DFT results

| Crystal | Case | Method | Remark | Length of the newly formed Si–F bond in the product [Å] |
|---|---|---|---|---|
| noncrystalline SiO₂ with a mixed termination of Me3SiO (2.1 per nm²) and OH (2.1 per nm²) | etch step (*O)3Si(OSi(CH3)3) + HF(g) → (*O)3SiF + Si(CH3)3(OH)(g) (HF replacing OSi(CH3)3), surface Si with pre-reaction bonds to O of 1.59, 1.61, 1.65 and 1.65 Å, of which the 1.59 Å one breaks, lateral cell area 1.45 nm² | r2SCAN+rVV10 | one patch of a glass that a learned potential made; one site of one small amorphous model | 1.57 |